Calculations on ferroelectric orthorhombic HfO<sub>2</sub>(100) (10.4 Å film) with PBEsol (remark: doubtful: the cells may differ in a second way, such as a distortion that only some of them made, so their differences needn't come from the stated change) yield a surface energy γ of 1.59 J m⁻².
With PBEsol, we obtain for monoclinic PbBi(010) (space group No. 11) (13.4 Å film) a surface energy γ of 0.41 J m⁻².
With MACE-MPA-0 (machine-learned potential), we obtain for rock-salt AgCl(001) (8.4 Å film) a surface energy γ of 0.15 J m⁻².
With SCAN, we obtain for rock-salt SrS(110) (space group No. 225) (8.5 Å film) (remark: doubtful: it includes the strain energy of another functional's geometry) a surface energy γ of 0.92 J m⁻².
With PBE, we obtain for L12 Ni<sub>3</sub>Ga(111) (8.1 Å film) (remark: doubtful: it includes the strain energy of another functional's geometry) a surface energy γ of 1.57 J m⁻².
With PBEsol, we obtain for orthorhombic InAlN<sub>2</sub>(010) (space group No. 33) (16.6 Å film) a surface energy γ of 1.88 J m⁻².
With PBE+D3, we obtain for the (11-20) surface of InGaP2 (space group P3m1) (6.0 Å film) (remark: doubtful: it includes the strain energy of another functional's geometry) a surface energy γ of 0.76 J m⁻².
Calculations on trigonal PbAl<sub>2</sub>HfO<sub>6</sub>(11-20) (space group No. 164) (3.5 Å film) with PBE yield a surface energy γ of 0.28 J m⁻².
Calculations on pyrite-type RuO<sub>2</sub>(110) (3.4 Å film) with r2SCAN (remark: doubtful: it includes the strain energy of another functional's geometry) yield a surface energy γ of 1.63 J m⁻².
With PBE, we obtain for the (11-20) surface of Mg2CdZnO4 (space group P3m1) (8.3 Å film) (remark: doubtful: it includes the strain energy of another functional's geometry) a surface energy γ of 0.95 J m⁻².
Calculations on the (001) surface of karrooite (MgTi2O5) (space group Cmcm) (10.1 Å film) with r²SCAN+rVV10 (remark: doubtful: it includes the strain energy of another functional's geometry) yield a surface energy γ of 1.57 J m⁻².
With r²SCAN+rVV10, we obtain for monoclinic NiAgCu<sub>2</sub>(010) (space group No. 11) (4.0 Å film) (remark: doubtful: it includes the strain energy of another functional's geometry) a surface energy γ of 1.85 J m⁻².
Calculations on zinc-blende ZnS(110) (3.9 Å film) with MACE-MPA-0+D3(BJ) (machine-learned potential) yield a surface energy γ of 0.58 J m⁻².
With SevenNet-l3i5 (machine-learned potential), we obtain for cubic Sr<sub>2</sub>FeH<sub>6</sub>(111) (space group No. 225) (17.2 Å film) a surface energy γ of 0.25 J m⁻².
With SevenNet-0 (machine-learned potential), we obtain for the (100) surface of MgSiO3 (space group C2/m) (12.6 Å film) a surface energy γ of 0.14 J m⁻².
With PET-OMAD-S (machine-learned potential), we obtain for cubic LaIn<sub>3</sub>(111) (space group No. 221) (10.8 Å film) a surface energy γ of 0.64 J m⁻².
Calculations on rutile TiO<sub>2</sub>(001) (space group No. 136) (4.4 Å film) with PBEsol yield a surface energy γ of 2.09 J m⁻². Measurements on TiO2 (rutile, P42/mnm) find a mean surface energy of 2.2 J/m² (anhydrous surface).
With PBE, we obtain for the (001) surface of Hf3C2N (space group Immm) (4.9 Å film) (remark: doubtful: it includes the strain energy of another functional's geometry) a surface energy γ of 4.11 J m⁻².
Calculations on the (110) facet of orthorhombic tridymite (SiO<sub>2</sub>) (space group No. 20) (8.8 Å film) with PBE yield a surface energy γ of 1.49 J m⁻². Experiment gives SiO2 (amorphous) a mean surface energy of 0.259 J/m² (296 K, surface enthalpy, dried precipitated silica gel, heat of solution calorimetry).
With PBEsol, we obtain for hexagonal Ba<sub>2</sub>Li<sub>2</sub>CS(11-20) (space group No. 187) (4.1 Å film) a surface energy γ of 0.39 J m⁻².
With optB88-vdW, we obtain for tetragonal BaLaGaO<sub>4</sub>(100) (space group No. 107) (6.0 Å film) (remark: doubtful: it includes the strain energy of another functional's geometry) a surface energy γ of 1.31 J m⁻².
With PBEsol, we obtain for the (11-20) surface of GaBSb2 (space group R3m) (8.0 Å film) a surface energy γ of 0.53 J m⁻².
With EAM (force field), we obtain for tetragonal FeCo<sub>2</sub>(001) (space group No. 139) (5.3 Å film) a surface energy γ of 1.99 J m⁻².
With LDA, we obtain for the (110) surface of rock-salt HfN (space group Fm-3m) (9.6 Å film) (remark: doubtful: it includes the strain energy of another functional's geometry) a surface energy γ of 3.35 J m⁻².
With PBE, we obtain for tetragonal Al<sub>5</sub>P<sub>3</sub>Sb<sub>2</sub>(100) (space group No. 119) (6.1 Å film) (remark: doubtful: it includes the strain energy of another functional's geometry) a surface energy γ of 0.74 J m⁻².
With PBE, we obtain for rhombohedral BeZnSTe(11-20) (space group No. 160) (7.8 Å film) a surface energy γ of -0.07 J m⁻².
Calculations on the (110) surface of TiMoN (space group I41md) (5.9 Å film) with PBE (remark: doubtful: it includes the strain energy of another functional's geometry) yield a surface energy γ of 2.80 J m⁻².
With revPBE, we obtain for the (11-20) surface of nickeline (NiAs) (space group P63/mmc) (3.6 Å film) (remark: doubtful: it includes the strain energy of another functional's geometry) a surface energy γ of 0.54 J m⁻².
With PBEsol, we obtain for rhombohedral InVC<sub>2</sub>(11-20) (space group No. 160) (5.1 Å film) a surface energy γ of 1.75 J m⁻².
Calculations on tetragonal LaAgAl<sub>3</sub>(100) (space group No. 107) (10.9 Å film) with PBE yield a surface energy γ of 1.11 J m⁻².
Calculations on the (010) surface of demicheleite-(I) (BiSI) (space group Pnma) (8.3 Å film) with PBE (remark: doubtful: it includes the strain energy of another functional's geometry) yield a surface energy γ of 0.32 J m⁻².
Calculations on rhombohedral InGaZnO<sub>4</sub>(11-20) (space group No. 160) (4.9 Å film) with r2SCAN (remark: doubtful: the cells may differ in a second way, such as a distortion that only some of them made, so their differences needn't come from the stated change) yield a surface energy γ of 1.35 J m⁻².